{"formula": "Sr₂Pt₃Al₉", "sg": "Cmcm", "xc": "DFT (r2SCAN)", "mean Bader atomic volume of strontium [Å³]": 17.0, "mean Bader atomic volume of platinum [Å³]": 37.8, "mean Bader atomic volume of aluminum [Å³]": 11.1}
{"formula": "Pt2Sb", "sg": "Aea2", "xc": "DFT (r2SCAN)", "mean Bader atomic volume of platinum [Å³]": 19.1, "mean Bader atomic volume of antimony [Å³]": 18.3}
{"formula": "gillespite-type CaCrSi₄O₁₀", "xc": "r2SCAN+U", "mean Bader atomic volume of calcium [Å³]": 12.1, "mean Bader atomic volume of chromium [Å³]": 15.2, "mean Bader atomic volume of silicon [Å³]": 2.7, "mean Bader atomic volume of oxygen [Å³]": 16.8}
{"formula": "Zr5Sb", "sg": "C2/m", "xc": "DFT (r2SCAN)", "mean Bader atomic volume of zirconium [Å³]": 21.1, "mean Bader atomic volume of antimony [Å³]": 30.8}